DFT results

Within r2SCAN, tetragonal ZnSrBa₂ (P4mm) is found to have a mean Bader charge (Ba) of 0.40 e, a mean Bader charge (Sr) of 0.85 e and a mean Bader charge (Zn) of -1.61 e. Within r2SCAN, tetragonal Ga₆CuCa (P4/mmm) is found to have a mean Bader charge (Ca) of 1.40 e, a mean Bader charge (Cu) of -0.41 e and a mean Bader charge (Ga) of -0.16 e. Within r2SCAN, monoclinic MgBaB₂O₅ (C2) is found to have a mean Bader charge (Ba) of 1.66 e, a mean Bader charge (Mg) of 1.76 e, a mean Bader charge (B) of 2.41 e and a mean Bader charge (O) of -1.65 e. alpha-Co₂SiO₄ was studied in r2SCAN+U, where its mean Bader charge (Co) equals 1.43 e, its mean Bader charge (Si) equals 3.30 e and its mean Bader charge (O) equals -1.54 e.